Computed values

| formula | symmetry | system | theory | azimuthally averaged tensile surface stress [N/m] |
|---|---|---|---|---|
| Ca6Ag16N | Im-3m | (211) surface, ending in half a plane of Ca2Ag2 over 2 Ag | r2SCAN meta-GGA | 0.7 |
| (010)-oriented Ca3Cu4Si4 surface | Immm, No. 71 | Ca3Cu4Si4 termination above Ca3Cu4Si4 | r2SCAN meta-GGA | 0.5 |
| (010)-oriented KCuNpS3 surface | Cmcm, No. 63 | K termination above 2 S | r2SCAN meta-GGA | -0.2 |
| (001)-oriented CsGaTe2 surface | C2/c, No. 15 | 2 Te termination above Cs | r2SCAN+rVV10 | 0.1 |
| (001)-oriented Ca5Pd2Au surface | I4/mcm, No. 140 | half a layer of Au termination above 2 Ca | r2SCAN meta-GGA | -0.6 |
| (001)-oriented alpha-molybdenum digermanide surface | - | Ge termination above Ge and Mo | r2SCAN meta-GGA | 4.3 |
| (110)-oriented ordered Sn0.5Ge0.5Se surface | Pmc2_1, No. 26 | Se termination above Se and SnGe | r2SCAN+rVV10 | 0.0 |
| CoPd2Te2 | Ibam | (010) surface, ending in Te over Pd | r2SCAN meta-GGA | 1.9 |
| (010)-oriented MgNb2O4 surface | Pbcm, No. 57 | half a layer of Mg termination above 2 O | r2SCAN meta-GGA | -2.0 |
| La10Si8O3 | P6/mmm | (10-10) surface, ending in half a plane of La2O2 over La | r2SCAN meta-GGA | 1.5 |
| (110)-oriented Au2TiAl surface | Fm-3m, No. 225 | Au2TiAl termination above Au2TiAl | r2SCAN meta-GGA | 3.0 |
| (010)-oriented Nb3VO8 surface | Cm, No. 8 | Nb3VO8 termination above Nb3VO8 | r2SCAN meta-GGA | 1.7 |
| (10-10)-oriented Zr5Sb3P surface | P6_3/mcm, No. 193 | Sb termination above Zr | r2SCAN meta-GGA | 2.8 |
| Li3NdBi2 | P-3m1 | (0001) surface, ending in half a plane of Li over Li and Bi | r2SCAN meta-GGA | 0.0 |
| MgTaN2 | I41/amd | (101) surface, ending in MgN over TaN | r2SCAN meta-GGA | 0.3 |
| (101)-oriented MgPd5Te surface | P4/mmm, No. 123 | half a layer of Pd termination above Pd and Pd | r2SCAN meta-GGA | 0.6 |
| (01-12)-oriented MgZr2 surface | R-3m, No. 166 | half a layer of Mg termination above Zr | r2SCAN meta-GGA | 0.7 |
| (001)-oriented K2FeP2O7 surface | P-42_1m, No. 113 | 2 K termination above 2 O | r2SCAN+U | -0.4 |
| (100)-oriented MgTaCoIr surface | F-43m, No. 216 | half a layer of MgTa termination above CoIr | r2SCAN meta-GGA | 2.1 |
| La2PtAl6Si4 | R-3m | (10-14) surface, ending in Si over LaAl2 | r2SCAN meta-GGA | 0.9 |
| HoMn2Ge2 | I4/mmm | (103) surface, ending in Mn over Ge | r2SCAN meta-GGA | 1.2 |
| IrF5 | C2/c | (110) surface, ending in F over F and F | r2SCAN+rVV10 | 0.0 |
| tellurite (tellurium dioxide) | - | (106) surface plane, O (out of TeO) termination above TeO (out of TeO2), O, O (out of TeO2), Te (out of TeO) and TeO | r2SCAN+rVV10 | 0.4 |
| (10-11)-oriented FeCo3Ga2 surface | P-3m1, No. 164 | 0.5 Co (out of 3 Co) termination above half a layer of Ga, 2.5 Co (out of 3 Co) and Fe2Ga | r2SCAN meta-GGA | 2.1 |